Calculated properties

MgNb2Co3Sb3 in Imm2, temperature: 600, bands: hse06, carriers: holes, doping: 19 | AMSET without the carriers' screening of phonons (r²SCAN's bands fitted to HSE06's, with spin-orbit coupling) | AMSET-calculated hole mobility μ$_{h}$ at 600 K 10 cm²/Vs | AMSET-calculated p-type mobility at 600 K along the axis with the second-highest mobility 6 cm²/Vs | POP share of the total hole scattering rate at 600 K (pure crystal) 92 % | intrinsic hole–polar-phonon scattering rate at 600 K 92.0 per ps | μ$_{h}$ (p = 10¹⁹ cm⁻³, 600 K, AMSET) 9 cm²/Vs | AMSET electrical conductivity at 600 K for a hole concentration of 10¹⁹ cm⁻³ 14 S/cm
2H-molybdenum(IV) selenide | PBEsol, with the gap widened to HSE06's | ε$_{∞}$ (scissor-corrected to the HSE06 gap) 11.9 | ε$_{static}$ (E$_{g}$ widened to the HSE06 value) 12.2